HSE06+D3(BJ) run on Hf2VS2Se4 (space group P-3m1) finished: magnetic moment = 0.11 μB per atom